DFT results

When KCs2F3 in I4/mmm is calculated with DFT-PBEsol, the elastic stiffness constant C11 is 7.92 GPa, the elastic stiffness constant C12 is 9.84 GPa, the elastic stiffness constant C13 is 9.19 GPa, the elastic stiffness constant C33 is 18.21 GPa and the elastic stiffness constant C44 is 0.97 GPa.
We ran DFT-HSE06 on Ag3H2F in I4/mmm (remark: doubtful: the cell is unstable against strain in DFT) and found that its elastic stiffness constant C11 is 35.61 GPa, its elastic stiffness constant C12 is 29.01 GPa, its elastic stiffness constant C13 is 52.95 GPa, its elastic stiffness constant C33 is 196.3 GPa and its elastic stiffness constant C44 is -2.06 GPa.
We ran DFT-HSE06 on PdIn2 in R-3m (remark: doubtful: the cell is unstable against strain in DFT) and found that its elastic stiffness constant C11 is 68.15 GPa, its elastic stiffness constant C12 is 58.02 GPa, its elastic stiffness constant C13 is 59.90 GPa, its elastic stiffness constant C33 is 130.5 GPa and its elastic stiffness constant C44 is -15.26 GPa.
We ran DFT-PBEsol on ZrZn2Ga in Fm-3m (remark: doubtful: the cell is unstable against strain in DFT) and found that its elastic stiffness constant C11 is 69.14 GPa, its elastic stiffness constant C12 is 113.5 GPa and its elastic stiffness constant C44 is 8.30 GPa.
We ran DFT-HSE06 on HfRuVSi2 in I-4m2 (remark: doubtful: the run may have ended in a false, metastable or unconverged electronic or spin state) and found that its elastic stiffness constant C11 is 91.15 GPa, its elastic stiffness constant C12 is 110.0 GPa, its elastic stiffness constant C13 is 237.9 GPa and its elastic stiffness constant C33 is 227.0 GPa.
We ran MACE-MPA-0 (machine-learned potential) on Mg3BeP2O in P4/mmm and found that its elastic stiffness constant C11 is 107.7 GPa, its elastic stiffness constant C12 is 47.52 GPa, its elastic stiffness constant C13 is 42.86 GPa, its elastic stiffness constant C33 is 219.3 GPa and its elastic stiffness constant C44 is -14.27 GPa.
We ran MACE-MPA-0 (machine-learned potential) on PdCuSi2 in P4/mmm (remark: doubtful: the cell is unstable against strain in DFT) and found that its elastic stiffness constant C11 is 136.4 GPa, its elastic stiffness constant C12 is 126.3 GPa, its elastic stiffness constant C13 is 117.1 GPa, its elastic stiffness constant C33 is 205.8 GPa and its elastic stiffness constant C44 is -23.57 GPa.
We ran DFT-PBEsol on Pb4HgSTe4 in R3m (remark: doubtful: the cell is unstable against strain in DFT) and found that its elastic stiffness constant C11 is 54.65 GPa, its elastic stiffness constant C12 is 56.38 GPa, its elastic stiffness constant C13 is 39.80 GPa, its elastic stiffness constant C33 is 64.77 GPa and its elastic stiffness constant C44 is -23.69 GPa.
When CrHfWN3 in P3m1 is calculated with PET-OMat-S (machine-learned potential), the elastic stiffness constant C11 is 499.6 GPa, the elastic stiffness constant C12 is 129.1 GPa, the elastic stiffness constant C13 is 124.4 GPa, the elastic stiffness constant C33 is 563.0 GPa and the elastic stiffness constant C44 is -150.0 GPa.
We ran PBEsol+D3(BJ) on NaAlTe2 in P-4m2 and found that its elastic stiffness constant C11 is 63.15 GPa, its elastic stiffness constant C12 is 9.58 GPa, its elastic stiffness constant C13 is 22.89 GPa, its elastic stiffness constant C33 is 52.46 GPa and its elastic stiffness constant C44 is -2.75 GPa.
We ran PET-OMat-S (machine-learned potential) on AgPt2Ga in I4/mmm (remark: doubtful: the cell is unstable against strain in DFT) and found that its elastic stiffness constant C11 is 167.5 GPa, its elastic stiffness constant C12 is 192.9 GPa, its elastic stiffness constant C13 is 145.2 GPa, its elastic stiffness constant C33 is 205.2 GPa and its elastic stiffness constant C44 is 44.61 GPa.
We ran PET-MAD-S 1.6 (machine-learned potential) on SrZn2MgGa in I4mm (remark: doubtful: the cell is unstable against strain in DFT) and found that its elastic stiffness constant C11 is 86.65 GPa, its elastic stiffness constant C12 is 8.63 GPa, its elastic stiffness constant C13 is 35.37 GPa, its elastic stiffness constant C33 is 62.12 GPa and its elastic stiffness constant C44 is -37.54 GPa.
We ran MACE-MPA-0 (machine-learned potential) on Ti2NbCu3 in P-6m2 (remark: doubtful: the cell is unstable against strain in DFT) and found that its elastic stiffness constant C11 is 128.7 GPa, its elastic stiffness constant C12 is 164.9 GPa, its elastic stiffness constant C13 is 81.71 GPa, its elastic stiffness constant C33 is 192.3 GPa and its elastic stiffness constant C44 is 23.90 GPa.
When Au3In2Sn in R32 is calculated with PET-OMat-S (machine-learned potential), the elastic stiffness constant C11 is 68.25 GPa, the elastic stiffness constant C12 is 61.75 GPa, the elastic stiffness constant C13 is 60.49 GPa, the elastic stiffness constant C33 is 101.3 GPa and the elastic stiffness constant C44 is 0.12 GPa.
We ran PET-MAD-S 1.6 (machine-learned potential) on Ag2CuIn in F-43m and found that its elastic stiffness constant C11 is 142.1 GPa, its elastic stiffness constant C12 is 74.98 GPa, its elastic stiffness constant C13 is 57.79 GPa, its elastic stiffness constant C33 is 160.4 GPa and its elastic stiffness constant C44 is 16.34 GPa.
When NaTiSe2 in I-4m2 is calculated with DFT-HSE06, the elastic stiffness constant C11 is 60.21 GPa, the elastic stiffness constant C12 is 6.32 GPa, the elastic stiffness constant C13 is 17.67 GPa, the elastic stiffness constant C33 is 64.61 GPa, the elastic stiffness constant C44 is -10.62 GPa and the largest local spin magnetic moment μ_spin is 0.940 μ_B.
When Sn2CuIn in P4/mmm is calculated with PET-OMAD-S (machine-learned potential) (remark: doubtful: it relaxed to a cell whose proportions differ from the given one's by over 8%), the elastic stiffness constant C11 is 63.62 GPa, the elastic stiffness constant C12 is 65.22 GPa, the elastic stiffness constant C13 is 52.78 GPa, the elastic stiffness constant C33 is 62.76 GPa and the elastic stiffness constant C44 is 11.66 GPa.
We ran PET-OMAD-S (machine-learned potential) on AlPt in Pm-3m (constrained to the ScPt lattice) and found that its elastic stiffness constant C11 is 70.14 GPa, its elastic stiffness constant C12 is 72.11 GPa and its elastic stiffness constant C44 is 26.02 GPa.
When bismuth(III) oxide in R-3c is calculated with DFT-PBEsol, the elastic stiffness constant C11 is 118.9 GPa, the elastic stiffness constant C12 is 117.7 GPa, the elastic stiffness constant C13 is 38.21 GPa, the elastic stiffness constant C33 is 76.90 GPa and the elastic stiffness constant C44 is 27.33 GPa.
We ran PET-OMat-S (machine-learned potential) on MnFeIn2 in Fm-3m (remark: doubtful: the cell is unstable against strain in DFT) and found that its elastic stiffness constant C11 is 57.29 GPa, its elastic stiffness constant C12 is 83.12 GPa and its elastic stiffness constant C44 is 48.32 GPa.
When V4CuZn in P4/mmm is calculated with DFT-HSE06 (remark: doubtful: the cell is unstable against strain in DFT), the elastic stiffness constant C11 is 330.0 GPa, the elastic stiffness constant C12 is 110.6 GPa, the elastic stiffness constant C13 is 101.2 GPa, the elastic stiffness constant C33 is 267.0 GPa and the elastic stiffness constant C44 is 78.10 GPa.
When KBaAgVSe4 in I-4 is calculated with DFT-PBEsol (remark: doubtful: the cell is unstable against strain in DFT), the elastic stiffness constant C11 is 55.15 GPa, the elastic stiffness constant C12 is 30.57 GPa, the elastic stiffness constant C13 is 18.00 GPa, the elastic stiffness constant C33 is 46.36 GPa and the elastic stiffness constant C44 is 5.44 GPa.
When Mg3Hg2O5 in I4/mmm is calculated with DFT-PBEsol (remark: doubtful: the cell is unstable against strain in DFT), the elastic stiffness constant C11 is 236.9 GPa, the elastic stiffness constant C12 is 103.9 GPa, the elastic stiffness constant C13 is 67.66 GPa, the elastic stiffness constant C33 is 121.5 GPa and the elastic stiffness constant C44 is -32.82 GPa.
When GePb3C3Sn in R3m is calculated with PET-OMAD-S (machine-learned potential), the elastic stiffness constant C11 is 121.3 GPa, the elastic stiffness constant C12 is 47.70 GPa, the elastic stiffness constant C13 is 59.56 GPa, the elastic stiffness constant C33 is 90.96 GPa and the elastic stiffness constant C44 is -11.02 GPa.